First-principles data

CH₃CHNCH₃* on Al/Cu-terminated θ-CuAl₂(101) / optB88-vdW//rev-vdW-DF2 (remark: the same calculation in rev-vdW-DF2 missed its lab check on binding energies) / harmonic Gibbs free energy of adsorption at 10 Pa and 200 °C: -0.03 eV / harmonic Gibbs free energy of adsorption at 10 Pa and 300 °C: 0.26 eV / harmonic Gibbs free energy of adsorption at 10 Pa and 400 °C: 0.54 eV
Al(CH₃CH(CH₂)CH₃)F₂ adsorbed on Al-terminated Ni₂Al₃(101̄1) / RPBE//rev-vdW-DF2 (remark: the same calculation in rev-vdW-DF2 missed its lab check on binding energies) / harmonic Gibbs free energy of adsorption at 10 Pa and 200 °C: -0.25 eV / harmonic Gibbs free energy of adsorption at 10 Pa and 300 °C: 0.03 eV / harmonic Gibbs free energy of adsorption at 10 Pa and 400 °C: 0.31 eV
CH₃CH(CH₃)NCCH₂ on the (001) face of Al/Cu-terminated η2-CuAl in the b < c < a setting / rev-vdW-DF2 (remark: this method missed its lab check on binding energies) / harmonic Gibbs free energy of adsorption at 10 Pa and 200 °C: -1.19 eV / harmonic Gibbs free energy of adsorption at 10 Pa and 300 °C: -0.88 eV / harmonic Gibbs free energy of adsorption at 10 Pa and 400 °C: -0.58 eV
CH₃Cl on the Hf/N-terminated (100) surface of HfN / optB88-vdW//rev-vdW-DF2 (remark: the same calculation in rev-vdW-DF2 missed its lab check on binding energies) / harmonic Gibbs free energy of adsorption at 10 Pa and 200 °C: 0.43 eV / harmonic Gibbs free energy of adsorption at 10 Pa and 300 °C: 0.64 eV / harmonic Gibbs free energy of adsorption at 10 Pa and 400 °C: 0.84 eV
MeCpH on Rh(100), MeCpH: 1-methylcyclopentadiene / rev-vdW-DF2 (remark: this method missed its lab check on binding energies) / harmonic Gibbs free energy of adsorption at 10 Pa and 200 °C: -1.28 eV / harmonic Gibbs free energy of adsorption at 10 Pa and 300 °C: -0.99 eV / harmonic Gibbs free energy of adsorption at 10 Pa and 400 °C: -0.71 eV
Al(N(CH3)2)2F adsorbed on Al-terminated D023-ZrAl3(110) / optB88-vdW//rev-vdW-DF2 (remark: the same calculation in rev-vdW-DF2 missed its lab check on binding energies) / harmonic Gibbs free energy of adsorption at 10 Pa and 200 °C: -1.54 eV / harmonic Gibbs free energy of adsorption at 10 Pa and 300 °C: -1.22 eV / harmonic Gibbs free energy of adsorption at 10 Pa and 400 °C: -0.90 eV
HF on the Al/Ru-terminated (110) surface of RuAl / rev-vdW-DF2 (remark: this method missed its lab check on binding energies) / harmonic Gibbs free energy of adsorption at 10 Pa and 200 °C: 0.66 eV / harmonic Gibbs free energy of adsorption at 10 Pa and 300 °C: 0.85 eV / harmonic Gibbs free energy of adsorption at 10 Pa and 400 °C: 1.04 eV
CH₃NH₂* on Pt(111) / optB88-vdW//rev-vdW-DF2 (remark: the same calculation in rev-vdW-DF2 missed its lab check on binding energies) / harmonic Gibbs free energy of adsorption at 10 Pa and 200 °C: -0.16 eV / harmonic Gibbs free energy of adsorption at 10 Pa and 300 °C: 0.09 eV / harmonic Gibbs free energy of adsorption at 10 Pa and 400 °C: 0.34 eV